{"formula": "6H-Ba₃ZnIr₂O₉", "xc": "r2SCAN", "Ba-projected mean phonon frequency [cm⁻¹]": 98, "Zn-projected mean phonon frequency [cm⁻¹]": 155, "Ir-projected mean phonon frequency [cm⁻¹]": 194, "O-projected mean phonon frequency [cm⁻¹]": 375}
{"formula": "Mg2FeIrO6", "sg": "R3", "xc": "r²SCAN+U", "Mg-projected mean phonon frequency [cm⁻¹]": 324, "Fe-projected mean phonon frequency [cm⁻¹]": 235, "Ir-projected mean phonon frequency [cm⁻¹]": 195, "O-projected mean phonon frequency [cm⁻¹]": 447}